Calculated properties

With PBEsol, we obtain for SnSi7Ge8 in P3m1 a calculated energy separation between the highest filled and lowest empty states of 0.079 eV.
With optPBE-vdW, we obtain for the (110) surface of Pt2Cu3 in P42/m (8.2 Å film) a density of states within about 0.2 eV of the Fermi energy of 0.621 states/eV per atom.